DFT results

α-Al2O3 in R-3c, Pt substituting for Al, charge +1, atom: Al with 6 O at 1.82 to 2.06 Å, 2.7 Å from the defect by r2SCAN meta-GGA => Al Bader charge q (ground state) 2.51 e, Bader charge difference Δq of Al (defective minus pristine crystal) 0.00 e